DFT results

Crystal, Space group, System, Method, Remark, Result
amorphous In-Zn oxide (In:Zn = 1:3), -, "O atom (bonded to 4 Zn; 2.80 Å from the defect) at an O vacancy (charge 0; the missing O was bonded to 1 In and 3 Zn; nearest metals Zn at 1.7 Å, In at 1.9 Å, Zn at 2.1 Å, Zn at 2.4 Å and Zn at 3.2 Å)", HSE06 on r²SCAN geometries, such values missed their lab check; a learned potential made the glass; it may ionize in a larger cell, NQCC C_Q for ¹⁷O -3.89 MHz
W(110) (clean surface), -, "reaction MoOCl4 → MoOCl3* + Cl* at a full inhibitor layer of 3-hexyne (bound by hexyne → C6H9* + ½ H2; 3.4 per nm²), 1.48 nm² periodic slab, gas held at 10 Pa", transition-state theory on optB88-vdW//r²SCAN+rVV10, "not checked against measurements; each molecule is taken to wait as the bound ion; its electronic state is in doubt; the adsorbed precursor is ionized, so this holds only at about one per cell; with estimated vibrations", "Arrhenius activation energy at 400 °C, relative to the adsorbed state 1.32 eV; log k (base 10, k in s⁻¹) for the surface reaction from the adsorbed state at 400 °C 1.9; lg(r_f / s⁻¹) per site, reverse reaction excluded, T = 400 °C 0.7"
Mo(110) (clean surface), -, "reaction Mo(CO)6 → Mo(CO)5* + CO* at a full inhibitor layer of 2,2,6,6-tetramethyl-3,5-heptanedione (enol) (bound by Hthd → C11H19O2* + ½ H2; 1.3 per nm²), 1.54 nm² periodic slab, gas held at 10 Pa", transition-state theory on optB88-vdW//r²SCAN+rVV10, "not checked against measurements; from a constrained structure, not a true saddle; the rate leaves out the wait in a deeper state, so may be far too fast; the top may be a constrained point on the way into the layer; with estimated vibrations", "Arrhenius activation energy at 250 °C, relative to the adsorbed state 0.20 eV; log k (base 10, k in s⁻¹) for the surface reaction from the adsorbed state at 250 °C 11.6; lg(k_rev/s⁻¹), T = 250 °C -19.8; log10 γ (γ = reaction probability per collision) at 250 °C -1.6"
the transition state of the gas-phase ligand exchange Nb(CH3O)5 + SiH2Cl2 → Nb(CH3O)4Cl + SiH2ClOCH3, -, "singlet path, step 2 of 2", ωB97X-D3(BJ), -, magnitude of the imaginary vibrational frequency 98 cm-1; q_Hirshfeld (first reactant fragment) 0.20 e
gas-phase reaction Rh(iPr-amd)(CO)2 → Rh(iPr-amd)(CO) + CO, -, "iPr-amd: N,N'-diisopropylacetamidinato", r²SCAN-D4//PBE0-D3(BJ), not checked against measurements, bond dissociation enthalpy (BDE) at 298 K 245.7 kJ/mol
two-atom system of uncharged Na and Fe in free space, -, "lowest state identified, atoms colliding head-on, vs. initial relative kinetic energy", scalar-relativistic LDA, not checked against measurements, r_min at 1000 eV 0.4144 Å; r_min at 3000 eV 0.2692 Å
B-Ta2O5, C2/c, Mo on Ta's site, DFT (r2SCAN), the spin is unsure, Mo local moment for q = -1 (PAW sphere) 1.52 μB; Mo local moment for q = -2 (PAW sphere) 2.22 μB; Mo local moment for q = -3 (PAW sphere) 1.76 μB
wurtzite AlN, P63mc, "vacancy of Al, charge -1, spin 1, about Cs symmetry", PBEsol on HSE06 geometries, -, spin population summed over all Al atoms 0.04 electrons; spin population summed over all N atoms 1.96 electrons
fourth transition state in the aqueous oxidation of the Ge-H bond of GeF3-H by HO2⁻, -, "3 further explicit waters, etchant at 1 mol/L, multistep oxidation; at this point: 2 H transfers", B3LYP-D4/C-PCM, -, Ge–H_LG distance (LG: leaving group) 1.545 Å; magnitude of the imaginary vibrational frequency 562 cm-1
polar orthorhombic (Pca21) HfO₂ with Ba on 3.12% of the cation sites and compensating vacancies on 1.56% of the O sites, -, "-1% biaxial strain relative to the polar phase's (111) plane, lowest-energy orientation for this phase, one Hf₃₁BaO₆₃ SQS cell", r²SCAN+rVV10, -, mean q_B(Ba) 1.52 e; mean q_B(Hf) 2.72 e; mean q_B(O) -1.36 e
amorphous In-Ga-Zn oxide (In:Ga:Zn = 10:1:1), -, "O atom (bonded to 4 In; 3.21 Å from the defect) at an O vacancy (charge 0; the missing O was bonded to 3 In; nearest metals In at 1.9 Å, In at 2.0 Å, In at 2.3 Å, In at 3.5 Å and In at 3.8 Å)", DFT (r2SCAN), not checked against measurements; a learned potential made the glass; it may ionize in a larger cell; with the core hole its sign may differ, "O 1s binding energy shift without final-state effects, relative to the O average in the defect-free film 0.20 eV; ΔE_B(O 1s, initial state) with respect to the same site in the defect-free cell 0.07 eV"
"indium zinc oxide (amorphous, 1 In per 5 Zn)", -, "O atom (bonded to 1 In and 2 Zn; to 1 In and 3 Zn without the defect; 2.95 Å from the defect) at an O vacancy holding one H (charge +1; as H on metal; the missing O was bonded to 1 In and 3 Zn; nearest metals Zn at 1.9 Å, Zn at 2.0 Å, In at 2.4 Å, Zn at 2.8 Å and Zn at 3.1 Å)", DFT (r2SCAN), such values missed their lab check; a learned potential made the glass, NQCC C_Q for ¹⁷O 3.95 MHz; EFG asymmetry parameter η 0.39
gas-phase dissociative electron attachment e⁻ + HNEtMe → NEtMe + H⁻, -, parent molecule: ethylmethylamine, r²SCAN-D4//ωB97X-D3(BJ), not checked against measurements, thermochemical onset at 0 K 3.01 eV
bare α-Al2O3(0001), -, "F atom (bonded to Al of the surface; F-surface Al 1.64 Å) of reacted MoF6 (split into F4Mo (on Al and O) and 2 × F (on Al)), coverage 0.73 per nm²", PBEsol ΔSCF on r²SCAN+rVV10 geometries, "its lab check passed, but had no case like this; other products may be lower", F 1s XPS peak position on a binding-energy scale zeroed at the adsorbate-free surface's vacuum level and calibrated with one measured line 689.46 eV
"amorphous multicomponent oxide with In, Ga and Zn cations in a mole ratio of 2:1:1", -, "O atom (neighbours Zn at 1.96 Å (which has 4 O), Zn at 2.23 Å (5 O), In at 2.24 Å (4 O), In at 2.28 Å (6 O); 2.89 Å from the defect) at an O vacancy holding one H (charge +1; as H on metal; the missing O was bonded to 2 In and 1 Ga; nearest metals In at 2.1 Å, In at 2.4 Å, Zn at 2.6 Å, Ga at 2.7 Å and Zn at 3.1 Å)", LAK ΔSCF on r²SCAN geometries, "not checked against measurements; a learned potential made the glass; without the cell's charged background, about 0.2 eV higher per unit of positive charge", "E_B(O 1s) − ⟨E_B(O 1s, defect-free film)⟩ 0.18 eV"
amorphous Ga2O3, -, "Ga atom (neighbours O at 1.81, 1.85, 1.89 and 1.90 Å; nearest metal Ga at 2.91 Å; 4.27 Å from the defect) at an O vacancy (charge +1; the missing O was bonded to 3 Ga; nearest metals Ga at 1.8 Å, Ga at 1.9 Å, Ga at 2.6 Å, Ga at 3.1 Å and Ga at 3.5 Å)", LAK on r²SCAN geometries, not checked against measurements; a learned potential made the glass; the isotropic part lacks core polarization; this form is never the stable one in HSE06, ⁶⁹Ga isotropic hyperfine coupling constant 109 MHz; smallest-magnitude ⁶⁹Ga A-tensor principal value 103 MHz; intermediate-magnitude principal value of the ⁶⁹Ga hyperfine tensor 104 MHz; largest-magnitude principal value of the ⁶⁹Ga hyperfine tensor 119 MHz